Calculated properties

Calculations on a Sn-on-Hg substitution (SnHg) in zinc-blende HgSe in #216 (1 in 16) with r²SCAN+rVV10 yield an energy of substitution of 0.38 eV.

With rVV10, we obtain for MgSnAt4 in #12 an average volume per atom of 41.2 Å3/atom.

With HSE06, we obtain for CaSb in #194 an average volume per atom of 32.6 Å3/atom.

Calculations on the (110) facet of CrGeO4 in #109 (4.4 Å film) with BEEF-vdW yield a largest local magnetic moment (spin contribution) of 1.908 Bohr magnetons.

With r2SCAN, we obtain for a P-on-As substitution (PAs) (site 1 of 2) in K2Mo3As3 in #187 (1 in 12) a DOS near EF (about ±0.4 eV) of 0.489 states/eV per atom.

Calculations on a Cu-on-Co substitution (CuCo) (next to 4 Al, 4 Co and 4 Ta) in Ta2Co3Al3 in #115 (1 in 12) with r2SCAN (remark: doubtful) yield a total spin magnetic moment of the cell of 17.87 Bohr magnetons.

Calculations on an As-on-Se substitution (AsSe) in MgPb2S2Se in #139 (1 in 5) with optPBE-vdW yield a computed maximum gap around the Fermi energy of 0.941 eV and a computed highest occupied to lowest unoccupied eigenvalue gap of 0.000 eV.

Calculations on a C-on-N substitution (CN) in Ba4N2F in #166 (1 in 8) with r²SCAN+rVV10 (remark: doubtful: it includes the strain energy of another functional's geometry) yield an energy of substitution of 3.20 eV.

Calculations on the (100) facet of Mg2ScZn in #139 (6.8 Å film) with LDA yield a DOS near EF (about ±0.2 eV) of 0.883 states/eV per atom.

Calculations on the (100) surface of Pd2In in Pnma (5.6 Å film) with PBEsol yield a specific surface energy of 1.42 J/m².

Calculations on a Bi-on-Sn substitution (BiSn) (next to 6 S) in ZrSnS2Te2 in #156 (1 in 8) with r²SCAN+rVV10 yield an energy of substitution of 0.45 eV.

Calculations on the (100) facet of HCdOF in #31 (12.1 Å film) with HSE06 yield a computed electronic band gap of 3.88 eV.

Calculations on a neutral Pd vacancy (VPd) (next to 3 Mg, 6 Pd, 4 Sc and 1 Sn) in MgSc2Pd4Sn in #166 (32-atom cell) with PBEsol yield a DOS near EF (about ±0.4 eV) of 0.483 states/eV per atom.

Calculations on Cs2InBr2Cl3 in #42 with PBEsol (remark: doubtful) yield a mh* (harmonic average over directions) of 1.824 m_0.

With PBEsol, we obtain for BaCa2Au2 in I4/mmm a DOS near EF (about ±0.4 eV) of 0.749 states/eV per atom.

With r²SCAN+D3(BJ), we obtain for a sheet of W2STe3 in Pm (2 layers) a cleavage energy of 0.43 J/m².

With r2SCAN, we obtain for the (100) facet of VTaC2 in #12 (12.9 Å film) a computed electronic band gap of 0.00 eV.

With HISS, we obtain for Ge4SiC in I-4m2 a DOS near EF (about ±0.4 eV) of 0.008 states/eV per atom.

Calculations on a Te-on-S substitution (TeS) (site 1 of 8) in Cd3ZnS4 in #6 (6.25% Te) with B3LYP yield a computed maximum gap around the Fermi energy of 2.047 eV and a computed highest occupied to lowest unoccupied eigenvalue gap of 2.047 eV.

With TM, we obtain for a neutral N vacancy (VN) in SrRh2B2N in #139 (30-atom cell) a DOS near EF (about ±0.4 eV) of 0.229 states/eV per atom.

Calculations on a neutral Nb-on-Ti antisite in TiNbWN3 in P3m1 (24-atom cell) with HSE06 yield a DOS near EF (about ±0.4 eV) of 0.095 states/eV per atom.

Calculations on a neutral N vacancy (VN) in Ga5N2As3 in #5 (30-atom cell) with r2SCAN yield a mean outward relaxation of the nearest neighbours around the defect of -0.042 Å and a maximum change in position of a host atom of 0.374 Å.

Calculations on the (10-10) facet of Cu5Si in #189 (3.8 Å film) with LDA (remark: doubtful: it includes the strain energy of another functional's geometry) yield a specific surface energy of 1.90 J/m².

Calculations on Re substituting for Sb (site 1 of 2) in hexagonal GeSb4Te7 in P-3m1 (1 in 12) with rVV10 (remark: doubtful) yield an energy of substitution of 2.22 eV.